crystal & case & theory & remark & result \\
\hline
BCl$_{3}$ adsorbed on amorphous SiO$_{2}$ functionalized with Si-CH$_{3}$ groups at 4.1 per nm² & associative (non-dissociative) adsorption at 0.69 nm⁻² & r2SCAN+rVV10 & one small patch, and a learned potential made the glass; at best metastable, as a reacted form is lower in r2SCAN+rVV10 & net charge of the adsorbed species by Bader partitioning 0.01 e; adsorbate-induced shift of the vacuum level 0.09 eV \\
Ru(CH3C(CH)C(CH2)CH3) adsorbed on Ru(10-15) & - & rev-vdW-DF2 & - & net charge of the adsorbed species by Bader analysis -0.33 e; work function change upon adsorption at one adsorbate per 1.35 nm² -0.51 eV; upper end of the adsorbate's harmonic vibrational spectrum 3037 cm-1 \\